Simulation summary

* InAlS3 (R3c), Br substituting for S, 1 in 18: PBE+D3(BJ) calculated widest gap in the density of states around E$_F$ 1.135 eV, calculated energy gap between occupied and unoccupied states 0.000 eV